r²SCAN gives monoclinic Ga$_2$AlAsTe$_3$ (space group Cm) a V/N of 28.9 Å3/atom. HSE06 predicts that the (110) surface of TiNb2Ru3 (space group P4/mmm) (10.7 Å film) has a theoretical electronic band gap of 0.00 eV. MS1 gives a two-dimensional (2D) nanosheet of monoclinic Zr$_3$Ti$_2$S$_{10}$ (space group C2/m) (2-layer) an ionisation energy of 6.50 eV. LDA gives a (001)-oriented surface of orthorhombic ZrCoGe (space group Pnma) (14.3 Å slab) (remark: doubtful: it includes the strain energy of another functional's geometry) a specific surface energy of 2.71 J/m². HSE06 predicts that tetragonal Ba$_2$NiO$_4$ (space group I4/mmm) has a second-order elastic constant C$_{33}$ of 139.6 GPa, a second-order elastic constant C$_{44}$ of 39.25 GPa and a polycrystalline Poisson's ratio ν (Hill average) of 0.269. vdW-DF2 gives Mg substituting for Cu in Na5CuO2S (space group P4/mmm) (1 in 4) a ΔE$_{sub}$ of -0.56 eV. HSEsol gives the (11-20) surface of MgHf2Ni4Al (space group P-3m1) (10.3 Å film) (remark: doubtful: it includes the strain energy of another functional's geometry) a specific surface energy of 2.05 J/m². r2SCAN+SOC gives a neutral calcium vacancy defect (VCa) in monoclinic CaY$_2$HfP$_4$ (space group P2/m) (pure-element reservoirs, 32-atom supercell) (remark: doubtful: it includes the strain energy of another functional's geometry) an E$_f$ of 5.56 eV. GGA-PBEsol predicts that B substituting for C (next to 4 Si) in GeSi2C2Sn (space group Pmm2) (1 in 8) has an average DOS within approximately ±0.4 eV of the Fermi level of 0.162 states/eV per atom. HSE06 gives a (10$\bar{1}$0)-oriented surface of hexagonal Nb$_2$IrCo$_3$ (space group P6$_3$/mmc) (4.1 Å slab) (remark: doubtful: it includes the strain energy of another functional's geometry) a specific surface energy of 2.71 J/m². r²SCAN predicts that a (100)-oriented surface of tetragonal rubidium copper trichloride (space group I4/mmm) (6.8 Å slab) has a conduction band minimum below the vacuum level of 5.95 eV. GGA-PBEsol predicts that a (110)-oriented surface of tetragonal Hf$_4$CuZn$_3$ (space group P4/mmm) (6.8 Å slab) has a work function φ of 4.26 eV.